Calculated properties

When K2Na4BaSr2O6 (P-3m1) is calculated with r2SCAN+rVV10, the formation energy is -1.94 eV/atom.
We ran r2SCAN+U+rVV10 on Cu7Al2O10 (P-1) and found that its formation energy is -1.47 eV/atom.
When KBa2NiCl3 (P4/mmm) is calculated with r2SCAN+rVV10, the formation energy is -1.65 eV/atom.
When rubidium lead trichloride (RbPbCl3) (Pnma) is calculated with PBEsol, the formation energy is -1.54 eV/atom.
We ran r2SCAN+rVV10 on K3TeF (Pm-3m) and found that its formation energy is -1.97 eV/atom.
We ran r2SCAN on TlReO3 (Cmcm) and found that its formation energy is -1.46 eV/atom.
When Ti39N41 (P-3m1) is calculated with r2SCAN, the formation energy is -1.87 eV/atom.
We ran r2SCAN+rVV10 on Cd4TeS7 (R3) and found that its formation energy is -0.45 eV/atom.
We ran r2SCAN+rVV10 on MoB2S4 (R3) and found that its formation energy is -0.67 eV/atom.
We ran HSE06 on Ca2Nd2Mn2O9 (P321) and found that its formation energy is -2.69 eV/atom.
We ran r2SCAN on Zr10Pb3B16 (P-6m2) and found that its formation energy is -0.90 eV/atom.
We ran r2SCAN+rVV10 on zinc chromate (ZnCrO4) (I-4) and found that its formation energy is -1.71 eV/atom.
We ran r2SCAN on LaNb3O9 (Pna2_1) and found that its formation energy is -3.14 eV/atom.
We ran HSE06 on Cu2CdSiTeS3 (Cm) and found that its formation energy is -0.54 eV/atom.
When Hg3Ge20Si3 (Pm-3n) is calculated with r2SCAN, the formation energy is 0.05 eV/atom.
We ran r2SCAN+rVV10 on HfZr2N3 (I4/mmm) and found that its formation energy is -2.01 eV/atom.